Computed values

Compound	Space group	Case	Theory	Remark	Result
Sc2C	P-3m1, trigonal	-	DFT (LDA)	-	density of states within about 0.2 eV of the Fermi level 0.958 states/eV per atom; mean Fermi velocity 2.047 10⁵ m/s
La4Y4Sc	I4/mmm, tetragonal	(001) facet, 5.1-Å-thick slab	hybrid DFT (HSE06)	doubtful: it includes the strain energy of another functional's geometry	surface energy 0.78 J/m²
Au4In4SnBi3	Pm	-	DFT (PBEsol)	-	density of states within about 0.4 eV of the Fermi level 0.405 states/eV per atom; shear modulus (Hill average) 13.38 GPa; Young's modulus (Hill average) 37.36 GPa; highest zone-centre vibration of the computed cell 152.0 cm⁻¹; energy of mixing from AuInBi and AuInSn in the R-3m structure 3.942 meV/atom; Poisson's ratio (Hill average) 0.396
TaVSi	Pnma, orthorhombic	(001) facet, 15.7-Å-thick slab	PET-OMat-S (machine-learned potential)	-	surface energy 2.75 J/m²
Nb2VSe4	C2/m, monoclinic	(010) facet, 8.6-Å-thick slab	DFT (r2SCAN)	not the ground state	density of states within about 0.2 eV of the Fermi level 0.322 states/eV per atom; spin polarisation near the Fermi level 65.49 %; largest spin moment on one atom 2.477 μB
Cd9Hg6Te2Se13	Cm, monoclinic	small pair separation	MS0	-	calculated gap between filled and empty levels 0.140 eV
Mg2Pd4In3	P-3m1	(11-20) surface, 4.5 Å film	DFT (r2SCAN)	-	work function 4.17 eV
Sc3VRu4	P4/mmm, tetragonal	(110) facet, 8.8-Å-thick slab	DFT (PBEsol)	-	calculated band gap 0.00 eV